First-principles data

r2SCAN-D4//ωB97X-D3(BJ) gives the gas-phase ion-pair formation e⁻ + Hf(vinyl)4 → Hf(vinyl)3⁺ + C2H3⁻ + e⁻ (remark: not checked against measurements) a thermochemical threshold at 0 K of 8.68 eV.
r2SCAN-D4//ωB97X-D3(BJ) predicts that the gas-phase dissociative electron attachment e⁻ + nPrOH → CH3CH2CHOH⁻ + H (parent molecule: 1-propanol) (remark: not checked against measurements) has a thermochemical threshold at 0 K of 4.07 eV.
B2GP-PLYP-D3(BJ)//ωB97X-D3(BJ) gives the gas-phase DEA reaction e⁻ + PdCl → Pd⁻ + Cl (remark: not checked against measurements) a thermochemical threshold at 0 K of 2.31 eV.
PBE0-D3(BJ)//ωB97X-D3(BJ) predicts that the ionizing collision of an electron with a free MoS2 molecule producing MoS + S⁺ + 2e (remark: not checked against measurements) has a thermochemical threshold at 0 K of 14.92 eV.
ωB97M-V//ωB97X-D3(BJ) gives the gas-phase DEA reaction CF3I + e⁻ → CF3 + I⁻ (remark: not checked against measurements) a thermochemical threshold at 0 K of -0.66 eV.
PBE0-D3(BJ)//ωB97X-D3(BJ) gives the ionizing collision of an electron with a free ZrClI molecule producing ZrI + Cl⁺ + 2e (remark: not checked against measurements; a ground state's spin is unsure) a thermochemical threshold at 0 K of 18.20 eV.
B2GP-PLYP-D3(BJ)//ωB97X-D3(BJ) gives the ionizing collision of an electron with a free RhO(OH)2 molecule producing Rh(OH)2 + O⁺ + 2e (remark: not checked against measurements) a thermochemical threshold at 0 K of 17.84 eV.
r2SCAN-D4//ωB97X-D3(BJ) predicts that electron-impact cracking of IrCl2Br gas to IrClBr⁺ + Cl + 2e⁻ (remark: not checked against measurements; a ground state's spin is unsure) has a thermochemical threshold at 0 K of 12.32 eV.
ωB97M-V//ωB97X-D3(BJ) predicts that the gas-phase dissociative electron attachment e⁻ + Nb(OEt)5 → Nb(OEt)4 + OEt⁻ (remark: not checked against measurements) has a thermochemical threshold at 0 K of 2.22 eV.
r2SCAN-D4//ωB97X-D3(BJ) predicts that the gas-phase dissociative electron attachment e⁻ + Cu(CNMe) → Cu + CNMe⁻ (as loosely held pieces) (CNMe: methyl isocyanide) (remark: not checked against measurements) has a thermochemical threshold at 0 K of 1.23 eV.
B2GP-PLYP-D3(BJ)//ωB97X-D3(BJ) predicts that the gas-phase dissociative ionization e⁻ + FeO → Fe + O⁺ + 2 e⁻ (remark: not checked against measurements) has a thermochemical threshold at 0 K of 17.01 eV.
ωB97M-V//ωB97X-D3(BJ) gives the gas-phase dissociative ionization e⁻ + VO(OH)2 → VO(OH) + OH⁺ + 2 e⁻ (remark: not checked against measurements; unsure, as CCSD(T) disagrees) a thermochemical threshold at 0 K of 17.54 eV.
r2SCAN-D4//ωB97X-D3(BJ) gives the gas-phase DEA reaction PdOCl + e⁻ → PdO + Cl⁻ (remark: not checked against measurements) a thermochemical threshold at 0 K of -0.06 eV.
B2GP-PLYP-D3(BJ)//ωB97X-D3(BJ) predicts that the ionizing electron–RhBr(CO) collision producing RhBr + CO⁺ + 2e in the gas phase (remark: not checked against measurements) has a thermochemical threshold at 0 K of 15.96 eV.
r2SCAN-D4//ωB97X-D3(BJ) predicts that the gas-phase dissociative ionization e⁻ + HfCl3(OtBu) → HfCl3⁺ + OtBu + 2 e⁻ (remark: not checked against measurements) has a thermochemical threshold at 0 K of 13.14 eV.
B2GP-PLYP-D3(BJ)//ωB97X-D3(BJ) gives the ionizing collision of an electron with a free SO2(OH) molecule producing SO(OH) + O⁺ + 2e (remark: not checked against measurements) a thermochemical threshold at 0 K of 17.33 eV.
CCSD(T)//ωB97X-D3(BJ) predicts that the ionizing collision of an electron with a free GaH2(PH3) molecule producing GaH(PH3) + H⁺ + 2e (remark: not checked against measurements) has a thermochemical threshold at 0 K of 15.51 eV.
r2SCAN-D4//ωB97X-D3(BJ) gives the electron-induced dipolar dissociation of gaseous CHClI2 into H⁻ and CClI2⁺ (remark: not checked against measurements) a thermochemical threshold at 0 K of 10.55 eV.
ωB97M-V//ωB97X-D3(BJ) predicts that NbS⁻ formation by electron attachment to gas-phase NbS2 with loss of a neutral sulfur atom (remark: not checked against measurements; a ground state's spin is unsure; spin-contaminated) has a thermochemical threshold at 0 K of 3.60 eV.
CCSD(T)//ωB97X-D3(BJ) predicts that the electron-induced dipolar dissociation of gaseous GaH3(CO) into H⁻ and GaH2(CO)⁺ (remark: not checked against measurements) has a thermochemical threshold at 0 K of 9.26 eV.
ωB97M-V//ωB97X-D3(BJ) gives the gas-phase dissociative ionization e⁻ + iPr → CMe2 + H⁺ + 2 e⁻ (parent molecule: isopropyl radical) (remark: not checked against measurements; a ground state's spin is unsure) a thermochemical threshold at 0 K of 17.75 eV.
ωB97M-V//ωB97X-D3(BJ) gives the gas-phase dissociative electron attachment e⁻ + MoO2Cl(OtBu) → MoOCl(OtBu)⁻ + O (remark: not checked against measurements; far from the other functionals) a thermochemical threshold at 0 K of 4.47 eV.
B2GP-PLYP-D3(BJ)//ωB97X-D3(BJ) gives the gas-phase dissociative electron attachment e⁻ + BiMe3 → BiMe2 + CH3⁻ (remark: not checked against measurements) a thermochemical threshold at 0 K of 2.16 eV.
PBE0-D3(BJ)//ωB97X-D3(BJ) predicts that the gas-phase dissociative electron attachment e⁻ + SiHMe3 → SiMe3 + H⁻ (remark: not checked against measurements) has a thermochemical threshold at 0 K of 3.21 eV.
B2GP-PLYP-D3(BJ)//ωB97X-D3(BJ) predicts that the gas-phase dissociative ionization e⁻ + ZrF4(thf) → ZrF3(thf) + F⁺ + 2 e⁻ (thf: tetrahydrofuran) (remark: not checked against measurements) has a thermochemical threshold at 0 K of 24.14 eV.
r2SCAN-D4//ωB97X-D3(BJ) predicts that the ionizing collision of an electron with a free CoF3 molecule producing CoF2 + F⁺ + 2e (remark: not checked against measurements) has a thermochemical threshold at 0 K of 21.20 eV.
B2GP-PLYP-D3(BJ)//ωB97X-D3(BJ) predicts that the gas-phase dissociative electron attachment e⁻ + WF5(OSiMe3) → WF5 + OSiMe3⁻ (remark: not checked against measurements) has a thermochemical threshold at 0 K of 1.98 eV.
r2SCAN-D4//ωB97X-D3(BJ) gives the gas-phase dissociative ionization e⁻ + GeH3(NEt2) → GeH2(NEt2)⁺ + H + 2 e⁻ (remark: not checked against measurements) a thermochemical threshold at 0 K of 9.56 eV.
r2SCAN-D4//ωB97X-D3(BJ) gives the gas-phase dissociative electron attachment e⁻ + AlMe2(AsH3) → AlMe2⁻ + AsH3 (remark: not checked against measurements) a thermochemical threshold at 0 K of -0.35 eV.
r2SCAN-D4//ωB97X-D3(BJ) predicts that the gas-phase dissociative ionization e⁻ + Hf(NH2)(NMe2)3 → Hf(NH2)(NMe2)2 + NMe2⁺ + 2 e⁻ (remark: not checked against measurements; a ground state's spin is unsure; the ion is taken intact, though it has a lower isomer) has a thermochemical threshold at 0 K of 12.41 eV.
ωB97M-V//ωB97X-D3(BJ) predicts that the gas-phase dissociative ionization e⁻ + HfCp(NH2) → Hf(NH2) + Cp⁺ + 2 e⁻ (remark: not checked against measurements; spin-contaminated) has a thermochemical threshold at 0 K of 12.64 eV.
ωB97M-V//ωB97X-D3(BJ) predicts that the gas-phase dissociative ionization e⁻ + Zr(OMe)3(SMe) → Zr(OMe)2(SMe) + OCH3⁺ (rearranged) + 2 e⁻ (remark: not checked against measurements) has a thermochemical threshold at 0 K of 12.06 eV.